Simulation summary

Cu4 Ga8 Y1 [C2/m], V<sub>Cu</sub><sup>×</sup> defect, 26-atom cell, from the pure elements | HSE06 (remark: doubtful: it includes the strain energy of another functional's geometry) | formation enthalpy: 0.24 eV
P2 Sb2 Ti3 Zr1 [P3m1], Ti<sub>Sb</sub><sup>×</sup> defect (next to 6 Ti), 32-atom cell, from the pure elements | PBEsol | formation enthalpy: 3.65 eV
L12 ScIr<sub>3</sub>, Sc<sub>Ir</sub><sup>×</sup> defect, 32-atom cell, Sc-rich | r2SCAN | formation enthalpy: -1.03 eV
Pd1 S8 Ti4 [F-43m], V<sub>Pd</sub><sup>×</sup> defect, 52-atom cell, from the pure elements | rev-vdW-DF2 (remark: doubtful: it includes the strain energy of another functional's geometry) | formation enthalpy: -0.05 eV
Ba1 Ga6 Ir1 [P4/mmm], Ga<sub>Ir</sub><sup>×</sup> defect, 32-atom cell, from the pure elements | vdW-DF-C09 (remark: doubtful: it includes the strain energy of another functional's geometry) | formation enthalpy: 0.71 eV
Ba2 Co1 O7 Si2 [C2/c], V<sub>Ba</sub><sup>×</sup> defect, 24-atom cell, from the pure elements | PBEsol | formation enthalpy: 6.59 eV
Mg1 S4 Se2 Zn5 [Cm], Se<sub>Zn</sub><sup>×</sup> defect (site 5 of 5), 24-atom cell, from the pure elements | PBEsol | formation enthalpy: 3.58 eV
Ga1 In2 N3 [Cc], O<sub>i</sub><sup>×</sup> defect, 36-atom cell, from the pure elements | r2SCAN | formation enthalpy: 0.91 eV